First-principles data

C in Fd-3m, Mn on C's site, charge +1, spin 1, about C3v symmetry, nucleus: C with 4 C at 1.54 Å, 3.56 Å from the atom with the most spin, mean of 6 alike
functional: HSE06
isotropic HFCC for ¹³C: 0.28 MHz
¹³C anisotropic hyperfine parameter b (A∥ = a + 2b): 0.51 MHz
site spin magnetisation (Voronoi-cell integration): 0.000 electrons

amorphous gallium-zinc oxide (1:2 Ga:Zn), metal with a share of the trapped electrons at interstitial H (charge -1; with two electrons trapped on metals)
functional: r2SCAN
remark: such values missed their lab check; a learned potential made the glass; some sites may ionize in a larger cell; some sites aren't minima in HSE06; most sites include a lasting rearrangement of the glass; most sites are probably less stable than at charge +1
magnitude of the ⁷¹Ga quadrupole coupling constant C_Q, averaged over 18 sites where the metal is Ga: 21.3 MHz
lowest gallium-71 quadrupolar coupling magnitude C_Q across 18 sites where the atom is gallium: 12.2 MHz
maximum absolute ⁷¹Ga quadrupolar coupling constant C_Q among 18 sites where that atom is Ga: 31.1 MHz
⁷¹Ga NMR C_Q magnitude spread (1σ, 18 sites where that atom is Ga): 4.9 MHz

the aqueous conversion of [Pd(SO4)2(H2O)2]²⁻ (square planar, singlet, ligand bound by 2 sulfuryl O) to [Pd(SO4)2]²⁻ (square planar, singlet, ligand bound by 4 sulfuryl O), balanced by liquid water; ligand, in any protonation state: sulfate
functional: LC-ωPBE-D3(BJ)/SMD//B3LYP-D4 with no outer waters
remark: not checked against measurements
Gibbs energy change under standard-state conditions at 25 °C: -4.9 kJ/mol

amorphous In-Ga-Zn oxide (In:Ga:Zn = 10:1:1), O atom (bonded to 4 In at 2.25 to 2.40 Å), defect-free, quenched sample 6
functional: r2SCAN
remark: such values missed their lab check; a learned potential made the glass
¹⁷O quadrupolar coupling constant C_Q: -3.08 MHz
electric field gradient asymmetry parameter: 0.84

W(110)/m-HfO₂(010)/W(110) stack with 5.6 extra O atoms per nm², W atom (bonded to 10 W at 2.57 to 3.20 Å and 2 Hf at 3.22 to 3.56 Å; 2.0 Å from the defect's centre; in the electrode's outer plane) at an O vacancy (1.9 Å into the monoclinic HfO2(010) from the electrode's outer plane) in a stack
functional: r²SCAN ΔSCF
remark: atoms' shifts narrowly missed their lab check; one small model of the interface
W 4f7/2 CEBE (zero at E_F, scale calibrated to one measured line): 30.63 eV
W 4f XPS chemical shift from the mean line of the electrode interior in the defect-free stack: -0.47 eV

pristine Al(111), surface Al atom (bonded to 9 Al, and to O of the adsorbate; level with the adsorbate-free surface's top heavy atom; one of 2 alike) beside reacted H2O2 (split into H2O (on Al) and O (on Al)), coverage 0.91 per nm²
functional: RPBE ΔSCF on r²SCAN+rVV10 geometries
remark: its lab check passed, but had no case like this; other products may be lower
binding energy of the Al 2p3/2 photoemission line (zero at the Fermi level, calibrated using one measured line): 73.11 eV
Al 2p3/2 BE shift from the substrate signal: 0.46 eV

amorphous InGaZnO₄, Ga atom (with a share of the trapped electrons; neighbours O at 1.85, 1.88 and 1.95 Å; nearest metal Zn at 2.50 Å; 1.69 Å from the defect) at an O vacancy with one H 2.2 Å away (charge -1; as H on metal; the missing O was bonded to 1 Ga and 2 Zn; the metals nearest to the vacant site are Zn at 1.6 Å, Ga at 1.7 Å, Zn at 1.7 Å, Zn at 2.7 Å and Zn at 3.3 Å)
functional: LAK on r²SCAN geometries
remark: such values missed their lab check; a learned potential made the glass; it may ionize in a larger cell; metals trap two of the electrons, and in HSE06 such forms are almost never as stable as charge +1
⁷¹Ga QCC (C_Q): -22.1 MHz
electric field gradient asymmetry parameter: 0.58

H₂O₂ on the bare Y₂O₃(111) surface, bixbyite structure, coverage 0.52 per nm², reacted: split into O2H (on Y) and H (on O), 1 O-H bond opened
functional: RPBE-D3//r²SCAN+rVV10
remark: other products may be lower
adsorption energy of the reacted state relative to the gas-phase molecule (negative if exothermic): -2.38 eV

hydroxylated m-ZrO₂(1̄11) (2.3 terminal OH, 2.3 bridging OH and 2.3 H₂O per nm²), reaction O-H* + Ti(OiPr)4 → O-Ti(OiPr)3* + iPrOH (first ligand exchange), 1.33 nm² cell
functional: r²SCAN+rVV10
q_Bader of the reacting H atom at the TS: 0.61 e
q_Bader of the reacting Ti atom at the TS: 2.31 e

HfO₂ in the tetragonal P42/nmc phase with 6.25% silicon and 6.25% tin substitution on the cation sublattice, stress-free, one quasi-random Hf28Si2Sn2O64 cell
functional: HSE06
remark: not checked against measurements; the tetragonal cell is distorted, and is tetragonal only on average
mean optical dielectric constant: 4.27

amorphous indium gallium zinc oxide with an atomic ratio of In:Ga:Zn = 1:4:1, O atom (bonded to 1 In, 1 Ga and 1 Zn; 2.64 Å from the defect) at an O vacancy holding two H (charge 0; as two H on metals; the missing O was bonded to 1 In, 1 Ga and 2 Zn; nearest metals Zn at 1.9 Å, Zn at 2.0 Å, In at 2.2 Å, Ga at 2.3 Å and Ga at 3.6 Å)
functional: HSE06 on r²SCAN geometries
remark: such values missed their lab check; a learned potential made the glass; includes a lasting rearrangement of the glass
¹⁷O quadrupolar coupling constant C_Q: 4.15 MHz

Pt segregated at the Σ7 (213̄0)[0001] symmetric tilt grain boundary in hcp Ru, one solute atom per 0.61 nm²
functional: RPBE
remark: the same calculation in r2SCAN missed its lab check
solute binding energy at the most stable site relative to a substitutional site in bulk Ru, negative if bound: -0.45 eV